aqueous oxidation of the Si-H bond of Si(SiH3)2F-H (a cluster model of silicon) by H2O2 with HF, 3 additional explicit water molecules, 1 M preassociated etchant, single-step oxidation by r2SCAN-D4/SMD//B3LYP-D4 (remark: this method missed its lab check; the change with temperature is unreliable) → log10 of the pseudo-first-order Eyring rate constant per bond in s⁻¹ at 80 °C and 1 mol/L preassociated etchant 2.3
the aqueous cleavage of the Si-Sb bond of SiH2(OH)-SbH2 (a cluster model of antimony-doped silicon) by HF, 3 further explicit waters, etchant at 1 mol/L, associative path by PBE0-D3(BJ)/SMD//B3LYP-D4 (remark: this method missed its lab check; the change with temperature is unreliable) → log10 of the Eyring rate constant per bond (s⁻¹) at 80 °C and 1 M etchant 3.1